Calculated properties

Ba4 Cu1 Ir1 Zn2 (11$\bar{2}$0) surface in P$\bar{6}$m2, film 11.1 angstroms in thickness
functional: r2SCAN meta-GGA
workfunction: 2.48 eV

I6 In1 Y1, neutral vacancy on the Y sublattice in a sheet, 32-atom simulation cell
functional: DFT (PBEsol)
calculated electronic gap between occupied and empty levels: 0.495 eV